Computed values

Crystal, Symmetry, Case, Theory, Energy relative to the unstrained cell [meV/atom], "Mean in-plane stress, positive in tension [GPa]"
GaAlS2Se, "Cm, no. 8", "under biaxial strain of +1% in the (100) plane, other dimensions fixed", GGA-PBEsol, 1.072, 0.873